Computed values

(0001) slab of GaN in the wurtzite structure between the IrO2 faces of shorted SrIrO3(001) electrodes, 8 cation planes thick, cubic perovskite SrIrO3 strained to fit the film, single domain, at the interface that the polarization points away from; r2SCAN+rVV10 (remark: not checked against measurements; an electrode reconstructed; an interface reacted); areal density of contacts from the film's N to the electrode's O 1.3 per nm²; shortest length of contacts from the film's N to the electrode's O 1.32 Å; mean length of contacts from the film's N to the electrode's O 1.32 Å; areal density of contacts from the film's Ga to the electrode's O 3.8 per nm²; shortest length of contacts from the film's Ga to the electrode's O 1.87 Å; mean length of contacts from the film's Ga to the electrode's O 1.90 Å